First-principles data

Crystal & System & Functional & Remark & Result \\
\hline
F segregant at the Σ3 (112)[1$\bar{1}$0] STGB in bcc Mo & 1 solute atom per 0.73 nm² & DFT-r2SCAN & only its sign was checked against measurements & effect of solute on work of separation, per solute atom, Rice-Wang (positive = cohesion-enhancing, negative = embrittling), ground-state solute site on either fracture surface -4.97 eV; change in work of separation per area, solute in the most favourable surface site on either side of the fracture -1.09 J/m^2 \\
B substituting for Si at the Σ5 (310)[001] symmetric tilt grain boundary in fluorite NiSi2 & one solute atom per 0.92 nm² & DFT-PBEsol & not checked against measurements; the fracture surfaces are metastable; the cut leaves faces that lie above the crystal's plain ones & effect of solute on work of separation, per solute atom, Rice-Wang (positive = cohesion-enhancing, negative = embrittling), without solute rearrangement to other surface sites 0.40 eV \\